Simulation summary

Task: estimate the DFT-PBEsol result for cubic BaTiO3 (space group Pm-3m).
Answer: bulk modulus 179 GPa
When BaTiO3 (Pm-3m) is measured, the bulk modulus is 200 GPa (cubic perovskite).

Q: What does DFT-PBE give for Co1 Mg1 O2 (space group Pmmm)?
A: The volume is 9 Å³/atom.